First-principles data

When MoCl5 adsorbed on bare Al(111) (coverage 0.91 per nm², intact) is calculated with r2SCAN+rVV10, the length of the shortest adsorbate-to-surface Mo-Al bond is 2.75 Å, the length of the shortest adsorbate-to-surface Cl-Al bond is 2.34 Å and the largest change in Mo–Cl bond distance upon adsorption is 0.278 Å.